DFT results

Q: What does rVV10 give for TiVFeCo (F-43m) (remark: doubtful: it includes the strain energy of another functional's geometry)?
A: The formation energy per atom is -0.27 eV/atom.

Q: What does vdW-DF3-opt2 give for CsPdAu$_{3}$C$_{6}$N$_{6}$ (P312) (remark: doubtful: it includes the strain energy of another functional's geometry)?
A: The formation energy per atom is 0.35 eV/atom.

Task: estimate the WC result for In$_{2}$Se (P-3m1) (remark: doubtful: it includes the strain energy of another functional's geometry).
Answer: formation energy per atom -0.33 eV/atom

Task: estimate the SevenNet-l3i5 (machine-learned potential) result for Pb2OF2 (P42/nmc).
Answer: formation energy per atom -1.92 eV/atom

Task: estimate the PET-OMat-S (machine-learned potential) result for NbMoSiC3 (P3m1) (P3m1 order with 36% unlike pairs).
Answer: formation energy per atom 0.23 eV/atom

Q: What does DFT (r2SCAN) give for Y$_{5}$As$_{4}$Te (Immm)?
A: The formation energy per atom is -1.82 eV/atom.

Task: estimate the hybrid DFT (HSE06) result for ZrSn3S7Se (R3m) (remark: doubtful: it includes the strain energy of another functional's geometry).
Answer: formation energy per atom -0.68 eV/atom

Q: What does DFT (PBEsol) give for Ba$_{2}$FePbF$_{6}$ (P4/mmm)?
A: The formation energy per atom is -2.25 eV/atom.